{"compound": "LiMg2O2", "space_group": "R-3m", "method": "r2SCAN+rVV10, from the optical spectrum", "Drude plasma frequency [eV]": 2.38}
{"compound": "ScTeI", "space_group": "F-43m", "method": "r2SCAN+D4", "formation energy per atom [eV atom⁻¹]": -1.42}
{"compound": "Li2NiN", "space_group": "P-3m1", "method": "DFT (PBEsol)", "300 K nanowire resistivity for a square cross section 8 nm on a side [μΩ cm]": 3.6}
{"compound": "PdCrO2", "space_group": "R-3m", "method": "DFT (r2SCAN)", "density ρ [g cm⁻³]": 7.08, "ΔE vs. competing phases [meV per atom]": -23, "E_coh [eV atom⁻¹]": 5.01, "total density of states (TDOS) at E_F [per eV per atom]": 0.13}
{"compound": "antifluorite K2O", "method": "DFT (r2SCAN)", "density ρ [g cm⁻³]": 2.43, "ΔE vs. competing phases [meV per atom]": -194, "E_coh [eV atom⁻¹]": 2.68, "lab value": "density = 2.32 g/cm³ (cubic, 293 K, listed as specific gravity), cohesive energy = 2.7338 eV per atom (0 K)"}
{"compound": "Zn4Sb2S7", "space_group": "Cm", "method": "r2SCAN+rVV10", "volume [Å^3/atom]": 22.9}
{"compound": "NaTeO3", "space_group": "R3", "method": "DFT (r2SCAN)", "formation energy per atom [eV atom⁻¹]": -1.32}
{"compound": "RbCl5", "space_group": "P63/mmc", "method": "r2SCAN+rVV10", "calculated bandgap energy [eV]": 1.65}
{"compound": "BeSnN2", "space_group": "Pna21", "method": "hybrid DFT (HSE06)", "calculated smallest direct gap [eV]": 2.56}
{"compound": "RaZrS3", "space_group": "Pm-3m", "method": "hybrid DFT (HSE06)", "calculated smallest direct gap [eV]": 1.64}
{"compound": "CdIn2Te4", "space_group": "I4/m", "method": "r2SCAN+rVV10", "static dielectric constant κ": 13.6}
{"compound": "K2CuGaP2", "space_group": "Pnma", "method": "r2SCAN+rVV10", "volume [Å^3/atom]": 23.2}
{"compound": "InBO3", "space_group": "R32", "method": "optB86b-vdW", "formation energy per atom [eV atom⁻¹]": -2.10}
{"compound": "Mg3Ir2H5", "space_group": "Cm", "method": "anisotropic Eliashberg theory in PBEsol", "superconducting transition temperature from anisotropic Eliashberg theory [K]": 0.2}
{"compound": "Cs2PoBr6", "space_group": "P-3m1", "method": "r2SCAN+rVV10", "formation energy per atom [eV atom⁻¹]": -1.31}
{"compound": "Ba3I5Cl", "space_group": "Amm2", "method": "r2SCAN+rVV10", "minimum optical vibrational frequency [1/cm]": -33, "phonon ω_max [1/cm]": 146}
{"compound": "Cs2PbGeBr6", "space_group": "P2_1/m", "method": "r2SCAN+rVV10", "calculated bandgap energy [eV]": 3.33}
{"compound": "ScHf3C4", "space_group": "Pm-3m", "method": "PBEsol with the coupling to phonons", "Sommerfeld coefficient [mJ/(mol K²)]": 5.98}
{"compound": "YbPd", "space_group": "Pm-3m", "method": "DFT (PBEsol)", "fully quasi-harmonic average linear thermal expansivity at 300 K using the PBEsol functional [ppm/K]": 16.9, "fraction of the positive thermal expansion canceled by negative-Grüneisen modes at 300 K (PBEsol) [%]": 0.0}
{"compound": "K2UO4", "space_group": "I4/mmm", "method": "hybrid DFT (HSE06)", "calculated smallest direct gap [eV]": 4.09}
{"compound": "KAs4O6I", "space_group": "P6/mmm", "method": "hybrid DFT (HSE06)", "calculated bandgap energy [eV]": 3.63}
{"compound": "RbNaTiO3", "space_group": "C2/c", "method": "r2SCAN+rVV10", "density ρ [g cm⁻³]": 3.86, "ΔE vs. competing phases [meV per atom]": -20, "E_coh [eV atom⁻¹]": 5.28}
{"compound": "KPt7(CN)15", "space_group": "C2", "method": "hybrid DFT (HSE06)", "calculated bandgap energy [eV]": 4.11}
{"compound": "Ca2ZnGa2Si", "space_group": "P-6m2", "method": "DFT (r2SCAN)", "density ρ [g cm⁻³]": 3.95, "ΔE vs. competing phases [meV per atom]": 21, "E_coh [eV atom⁻¹]": 3.21, "total density of states (TDOS) at E_F [per eV per atom]": 0.31}